Calculated properties

Pm-3m TmIn3(100) on P42/mnm MgTa2O6(100) / r2SCAN+rVV10 with HSE06 band edges (remark: this method failed a lab check: a barrier's change between two metals on one substrate; 4f levels left out) / electron barrier: 0.29 eV / hole barrier: 4.15 eV
rhombohedral MoB2(01-12) on top of InSe(0001) (P-6m2) / r2SCAN+rVV10 with HSE06 band edges (remark: this method failed a lab check: a barrier's change between two metals on one substrate) / electron barrier: -0.11 eV / hole barrier: 1.21 eV
1L-α-In2Se3 (tetrahedral In down)/Ru(11-20) interface / r2SCAN+rVV10 with HSE06 band edges (remark: the sheet didn't stay whole; this method failed a lab check: a barrier's change between two contacts, against spectra) / electron barrier: 0.21 eV / hole barrier: 1.328 eV
P6/mmm NbAu2(11-20) on Fm-3m MgSe(100) / r2SCAN+rVV10 with HSE06 band edges (remark: this method failed a lab check: a barrier's change between two metals on one substrate) / electron barrier: 0.01 eV / hole barrier: 2.53 eV
hexagonal Ru(10-11) on top of monoclinic AsS2(100) / r2SCAN+rVV10 with HSE06 band edges (remark: this method failed a lab check: a barrier's change between two metals on one substrate) / electron barrier: 0.84 eV / hole barrier: 1.21 eV
hexagonal NbB2(10-11) on top of hexagonal CdSe(0001)A / r2SCAN+rVV10 with HSE06 band edges (remark: this method failed a lab check: a barrier's change between two metals on one substrate) / electron barrier: -0.15 eV / hole barrier: 1.60 eV
cubic TiN(100) on top of orthorhombic CuSbS2(001) / r2SCAN+rVV10 with HSE06 band edges (remark: this method failed a lab check: a barrier's change between two metals on one substrate) / electron barrier: 0.38 eV / hole barrier: 1.26 eV
ScCu/3C-SiC(100) contact / r2SCAN with HSE06 band edges (remark: this method failed its lab check) / electron barrier: 0.27 eV / hole barrier: 1.95 eV